First-principles data

product complex of the gas-phase ligand exchange Nb((CH3)3CN)(N(CH3)2)3 + AlH(CH3)2 → NbH((CH3)3CN)(N(CH3)2)2 + Al(N(CH3)2)(CH3)2, calculated as a singlet by ωB97X-D3(BJ) → Al-N distance (bond that the reaction forms) 1.93 Å, Al-N Mayer bond order (bond that the reaction forms) 0.59